First-principles data

[DFT (LDA)] WO3 (P4/nmm) (remark: doubtful: it includes the strain energy of another functional's geometry): energy relative to the P4/ncc structure = 8.10 meV/atom